Simulation summary

first intermediate in the aqueous cleavage of the Ge-O bond of Ge(OH)F2-OSiH3 (a cluster model of SiGe's oxide) by H2O2 (keeping its O-O bond), 3 further explicit waters, etchant at 1 mol/L, associative path; at this point: adduct; ωB97M-V/SMD//B3LYP-D4; Ge-O Wiberg bond order (bond to the leaving group): 0.70; intrinsic atomic orbital charge on the central Ge: 1.84 e; intrinsic atomic orbital charge on the leaving O: -0.96 e
gaseous SBr, name: sulfur monobromide; binary-encounter-Bethe (BEB) theory on G0W0 levels//ωB97X-D3(BJ) (remark: not checked against measurements); total electron-impact ionization cross section at 70 eV: 8.01 Å²; total electron-impact ionization cross section at 100 eV: 7.45 Å²; total electron-impact ionization cross section at 200 eV: 5.52 Å²; total electron-impact ionization cross section at 500 eV: 3.07 Å²; total electron-impact ionization cross section at 1000 eV: 1.82 Å²
4H-SiC(0001), with one H on each top Si atom, after replacing 6.1 H per nm² by Br, reaction H(surface) + HBr(g) → Br(surface) + H2(g), 0.98 nm² cell; (RPA+rSE)@PBEsol//r2SCAN+rVV10 (remark: r2SCAN+rVV10 missed its lab check on metals; on the hexagonally stacked one of this polytype's two terraces); mean reaction energy (from zero up to this coverage): -0.81 eV
initially clean Au(111) after adsorption of 10.3 F atoms per nm², reaction HF(g) → F(surface) + 1/2 H2(g), cell area 0.87 nm²; rev-vdW-DF2//r2SCAN+rVV10 (remark: r2SCAN+rVV10 missed its lab check; a rebuilt layer, which a real surface needn't reach); mean reaction energy (from zero up to this coverage): 1.11 eV